Calculated properties

[r2SCAN meta-GGA] AlInGaTe3 (space group C2/m) (remark: doubtful: the cell and its end members may not have kept one structure): ΔH_mix relative to In2GaTe3 (C2/m) and Al2GaTe3 (C2/m) = 3.278 meV per atom